Computed values

YCuSi (P6_3/mmc) / PBEsol / near-Fermi-level density of states (DOS, window half-width ≈ 0.4 eV) 0.452 states/eV per atom
Ti4O5 (I4/m), Se atom occupying an O lattice site (5-fold site), site fraction 1/20 / r²SCAN / a-axis length 6.656 Å / lattice parameter c 4.227 Å / mean dopant–neighbour distance over the 5 closest atoms 2.444 Å / relative change in volume per atom 3.895 %
BaMnWO6 (11-20) (P312), film 10.2 angstroms in thickness / r²SCAN / highest spin moment of any atom 2.630 μ_B
MgCu2P2O8 (P1) / BEEF-vdW / highest spin moment of any atom 0.608 μ_B
Ca2ZnNAs (P4/mmm) / OFR2 (remark: doubtful: it includes the strain energy of another functional's geometry) / E_f -0.92 eV/atom
Y6Ge3Se2Te (C2/m), neutral Y vacancy (next to 3 Ge, 2 Se and 1 Te), 36-atom cell, from the pure elements / PBEsol / defect formation energy 4.58 eV
MgYIn (P-62m), Zn atom occupying a Mg lattice site, Zn doping level: 16.7% / r²SCAN / near-Fermi-level density of states (DOS, window half-width ≈ 0.4 eV) 0.259 states/eV per atom
stannite-type Cu2HgSiTe4 (100), film 15.2 angstroms in thickness / PBEsol / mean distance to the closest neighbouring atom 2.603 Å / slab thickness between the outermost nuclei 15.34 Å / shortest interatomic distance 2.489 Å
ZrW2O8 (C2/c) / MS0 (remark: doubtful: it includes the strain energy of another functional's geometry) / E_f -2.54 eV/atom
Ta3NbFe12 (Im-3m) / OFR2 (remark: doubtful: it includes the strain energy of another functional's geometry) / E_f 0.01 eV/atom
Ti3AlC (Pm-3m) / PBEsol / volume 14.2 A^3/atom
Pd2AgTe4 (I4_1/amd) / r²SCAN+SOC / near-Fermi-level density of states (DOS, window half-width ≈ 0.4 eV) 0.554 states/eV per atom
Ca3Sb2P (P63) / r²SCAN / E_f -1.10 eV/atom
RbAgInCl6 (C2) / HSE06 / calculated electronic band gap 0.00 eV
NaFeO2 (Pc), Co atom occupying a Fe lattice site, site fraction 1/8 / r²SCAN+rVV10 (remark: doubtful) / calculated largest energy gap near the Fermi level 0.907 eV
BaGaSnSb3 (P21/m), neutral Sb vacancy (next to 3 Sn), 24-atom cell / r²SCAN+SOC / near-Fermi-level density of states (DOS, window half-width ≈ 0.4 eV) 0.264 states/eV per atom